First-principles data

A Zn atom (bonded to 4 O; to 5 O without the defect; 2.44 Å from the defect) at an O vacancy holding two H (charge +2; as one H on metal and a hydroxyl; the missing O was bonded to 3 In and 1 Zn; nearest metals In at 2.0 Å, In at 2.3 Å, In at 2.4 Å, Zn at 2.4 Å and Zn at 3.0 Å) in amorphous InGaZnO4 was studied in HSE06 on r2SCAN geometries (remark: such values missed their lab check; a learned potential made the glass), where its ⁶⁷Zn quadrupole coupling constant (C_Q) equals 22.3 MHz.